Computed values

PBEsol ΔSCF on r2SCAN+rVV10 geometries gives a surface Zn atom (bonded to 3 O, and to Cl of the adsorbate; 0.2 Å below the adsorbate-free surface's top heavy atom; one of 2 alike) beside reacted BCl3 (split into BCl2 (on O and Zn) and Cl (on Zn)) on bare wurtzite ZnO(10-10) (coverage 0.75 per nm²) (remark: its lab check passed, but had no case like this; other products may be lower) a core-level Zn 2p3/2 binding-energy shift (relative to the substrate's own line) of 0.64 eV.